First-principles data

Within DFT-r2SCAN, Mn3PaSe6 (R3) is found to have a plasma energy of 1.37 eV, a Fermi-surface rms average of v$_{F}$ of 2.10 ×10⁵ m/s, a ρ$_{0}$ × λ of 59.5 ×10⁻¹⁶ Ω m², a lowest free-carrier plasma energy of 1.37 eV, a largest principal plasma frequency of 1.39 eV and a ρλ along the most favorable axis of 56.2 ×10⁻¹⁶ Ω m².
Sr6MgAl2 (Immm) was studied in DFT-r2SCAN, where its plasma energy equals 1.61 eV, its Fermi-surface rms average of v$_{F}$ equals 2.67 ×10⁵ m/s, its ρ$_{0}$ × λ equals 54.2 ×10⁻¹⁶ Ω m², its lowest free-carrier plasma energy equals 1.33 eV, its largest principal plasma frequency equals 1.87 eV and its ρλ along the most favorable axis equals 40.8 ×10⁻¹⁶ Ω m².
Within DFT-r2SCAN, YRuIrGa$_{2}$ (I$\bar{4}$m2, tetragonal) is found to have a plasma energy of 2.35 eV, a Fermi-surface rms average of v$_{F}$ of 3.97 ×10⁵ m/s, a ρ$_{0}$ × λ of 37.2 ×10⁻¹⁶ Ω m², a lowest free-carrier plasma energy of 1.86 eV, a largest principal plasma frequency of 2.56 eV and a ρλ along the most favorable axis of 31.0 ×10⁻¹⁶ Ω m².
CsHgBr$_{3}$ (Pm$\bar{3}$m, cubic) was studied in r2SCAN+rVV10, where its plasma energy equals 1.40 eV, its Fermi-surface rms average of v$_{F}$ equals 3.82 ×10⁵ m/s and its ρ$_{0}$ × λ equals 127 ×10⁻¹⁶ Ω m².
Y$_{2}$ZrRu$_{3}$ (Cmmm, orthorhombic) was studied in DFT-r2SCAN, where its plasma energy equals 5.95 eV, its Fermi-surface rms average of v$_{F}$ equals 7.12 ×10⁵ m/s, its ρ$_{0}$ × λ equals 10.3 ×10⁻¹⁶ Ω m², its lowest free-carrier plasma energy equals 5.91 eV, its largest principal plasma frequency equals 6.02 eV and its ρλ along the most favorable axis equals 9.99 ×10⁻¹⁶ Ω m².
SbTe$_{3}$ (Pmmm, orthorhombic) was studied in r2SCAN+rVV10, where its plasma energy equals 8.14 eV, its Fermi-surface rms average of v$_{F}$ equals 12.0 ×10⁵ m/s, its ρ$_{0}$ × λ equals 9.57 ×10⁻¹⁶ Ω m², its lowest free-carrier plasma energy equals 6.51 eV, its largest principal plasma frequency equals 9.63 eV and its ρλ along the most favorable axis equals 7.73 ×10⁻¹⁶ Ω m².
V10Ge6B (P-31m) was studied in DFT-r2SCAN, where its plasma energy equals 2.44 eV, its Fermi-surface rms average of v$_{F}$ equals 2.18 ×10⁵ m/s, its ρ$_{0}$ × λ equals 19.3 ×10⁻¹⁶ Ω m², its lowest free-carrier plasma energy equals 2.34 eV, its largest principal plasma frequency equals 2.48 eV and its ρλ along the most favorable axis equals 18.3 ×10⁻¹⁶ Ω m².
Within DFT-r2SCAN, ZrRhZn$_{4}$ (F$\bar{4}$3m, cubic) is found to have a plasma energy of 1.75 eV, a Fermi-surface rms average of v$_{F}$ of 1.25 ×10⁵ m/s, a ρ$_{0}$ × λ of 21.6 ×10⁻¹⁶ Ω m² and a transport spin polarization of 100 %.
CaSc$_{5}$Au$_{6}$ (Immm, orthorhombic) was studied in DFT-r2SCAN, where its plasma energy equals 4.39 eV, its Fermi-surface rms average of v$_{F}$ equals 4.90 ×10⁵ m/s, its ρ$_{0}$ × λ equals 13.3 ×10⁻¹⁶ Ω m², its lowest free-carrier plasma energy equals 3.88 eV, its largest principal plasma frequency equals 4.77 eV and its ρλ along the most favorable axis equals 10.8 ×10⁻¹⁶ Ω m².
Within DFT-r2SCAN, Er$_{5}$Au$_{2}$Bi (I4/mcm, tetragonal) is found to have a plasma energy of 2.18 eV, a Fermi-surface rms average of v$_{F}$ of 2.42 ×10⁵ m/s, a ρ$_{0}$ × λ of 27.5 ×10⁻¹⁶ Ω m², a lowest free-carrier plasma energy of 1.95 eV, a largest principal plasma frequency of 2.58 eV and a ρλ along the most favorable axis of 21.5 ×10⁻¹⁶ Ω m².
Within DFT-r2SCAN, RuBiAs (P21/c) is found to have a plasma energy of 2.50 eV, a Fermi-surface rms average of v$_{F}$ of 3.31 ×10⁵ m/s, a ρ$_{0}$ × λ of 28.2 ×10⁻¹⁶ Ω m², a lowest free-carrier plasma energy of 1.98 eV, a largest principal plasma frequency of 2.82 eV and a ρλ along the most favorable axis of 23.0 ×10⁻¹⁶ Ω m².
ScB12 (Fm-3m) was studied in DFT-r2SCAN, where its plasma energy equals 5.20 eV, its Fermi-surface rms average of v$_{F}$ equals 9.99 ×10⁵ m/s and its ρ$_{0}$ × λ equals 18.2 ×10⁻¹⁶ Ω m².